DFT results

Q: What does PBE give for the (001) face of reidite (zirconium silicate) (10.6 Å thick film)?
A: The computed band gap Eg is 3.96 eV.
Experimentally, bulk ZrSiO4 (phase not stated) has a band gap of 6.5 eV (approximate).

Q: What does r²SCAN give for an atomically thin sheet of W2MoS5Se?
A: The lattice parameter a is 3.205 Å, the unit-cell edge length b is 16.64 Å and the thickness between the outermost atoms is 3.289 Å.

Task: estimate the r²SCAN+rVV10 result for HfNbO4 (space group P-4m2, tetragonal) (remark: doubtful).
Answer: electronic density of states near the Fermi level (within about 0.4 eV) 0.516 states/eV per atom

Q: What does r²SCAN+D3(BJ) give for Hf3Zr2S3Se7 (space group P3m1, trigonal)?
A: The lattice parameter a is 3.727 Å and the length of lattice vector c is 30.50 Å.

Task: estimate the r²SCAN result for CsBa3 (space group Fm-3m, cubic).
Answer: average volume per atom 73.9 Å³ per atom

Q: What does PBE give for the (110) face of CoNi2Cu3 (space group Pmmm, orthorhombic) (4.1 Å thick film)?
A: The average nearest-neighbor distance ⟨dNN⟩ is 2.445 Å, the film thickness t from the outermost nuclear positions is 2.125 Å and the min. internuclear distance is 2.372 Å.

Q: What does PBEsol give for neutral hydrogen in an interstitial position (H_i) in w-boron arsenide (As-rich limit, 36-atom supercell) (remark: doubtful: it includes the strain energy of another functional's geometry)?
A: The E_f is 1.96 eV.

Task: estimate the LDA result for the (100) face of In2GaN3 (space group Cmc21, orthorhombic) (5.2 Å thick film).
Answer: E_vac − E_CBM 4.91 eV

Q: What does HSE06@PBE give for the (11-20) face of AlInO3 (space group R3c, rhombohedral) (5.2 Å thick film)?
A: The computed band gap Eg is 3.11 eV.

Q: What does PBEsol give for the (110) face of NbW4 (space group I4/mmm, tetragonal) (6.7 Å thick film)?
A: The computed band gap Eg is 0.00 eV.

Task: estimate the PBE result for SiGe3N4O2 (space group P1).
Answer: avg. distance from Ge to its 4 NNs 1.830 Å

Task: estimate the PBE result for neutral antisite gallium on the arsenic sublattice (Ga_As) (next to 1 Al and 3 Ga) in CuPt-ordered GaAlAs2 (space group R3m, rhombohedral) (64-atom supercell, referenced to the pure elements) (remark: doubtful).
Answer: E_f 2.34 eV

Q: What does PBE+D3 give for an atomically thin sheet of In2TeSe (space group R3m, rhombohedral) (1 monolayer) (remark: doubtful)?
A: The E_vac − E_VBM is 5.42 eV.

Task: estimate the vdW-DF-cx result for K2Ga3 (space group I4/mmm, tetragonal).
Answer: ΔEf -0.22 eV atom⁻¹

Task: estimate the PBE result for MnCoFeNi5 (space group P4/mmm, tetragonal).
Answer: net spin moment 1.33 μ_B/atom

Task: estimate the PET-OMat-S (machine-learned potential) result for a vanadium atom occupying a titanium lattice site (site 1 of 2) in Zr2Ti3N5 (space group R-3m, rhombohedral) (1 in every 12 substituted).
Answer: energy of substitution 1.60 eV

Q: What does r²SCAN+rVV10 give for rock-salt cadmium sulfide (space group Fm-3m, cubic)?
A: The computed largest gap near EF is 0.713 eV and the computed electronic gap between occupied and empty levels is 0.713 eV.
In experiments on CdS (hexagonal), the band gap is 2.5 eV (direct, bulk).

Q: What does PBEsol give for the (111) surface of L12 Fe3Pd (space group Pm-3m) (8.6 Å film)?
A: The net spin moment is 2.20 μ_B/atom.

Task: estimate the PBEsol result for the (11-20) face of TiV3Al2C2 (space group P3m1, trigonal) (5.8 Å thick film).
Answer: electron work function 3.79 eV

Task: estimate the PBEsol result for MgSnO2 (space group P21/m).
Answer: average volume per atom 15.9 Å³ per atom

Q: What does rev-vdW-DF2 give for a sheet of CoNiBr4 (space group C2/m) (2 layers)?
A: The average nearest-neighbor distance ⟨dNN⟩ is 2.536 Å, the thickness between the outermost atoms is 9.015 Å and the mean interlayer d-spacing is 6.119 Å.

Q: What does PBEsol give for a neutral Co interstitial in Au5CoSn6 (space group P-3m1) (36-atom cell, from the pure elements)?
A: The E_f is 0.07 eV.

Q: What does SevenNet-l3i5 (machine-learned potential) give for P substituting for S (3-fold site) in Sr2MgB2S6 (space group C2/m) (1 in 18)?
A: The energy of substitution is 1.35 eV.

Q: What does PBE give for the (010) face of W2GeSi3 (space group Amm2, orthorhombic) (9.1 Å thick film) (remark: doubtful: it includes the strain energy of another functional's geometry)?
A: The γ_surf is 2.06 J/m².